DFT results

Mg$_2$SnSiO$_6$ (R3) / rigid-ion Morse (force field) (remark: without LO-TO splitting) / ω$_{max}$(Γ): 830 1/cm
In$_4$B$_4$As$_3$Bi$_5$ (Pmm2), lattice fixed to that of In$_4$B$_4$As$_3$Sb$_5$ / DFT (PBEsol) / density of electronic states g(E) within roughly 0.4 eV on either side of the Fermi level: 0.261 states/eV per atom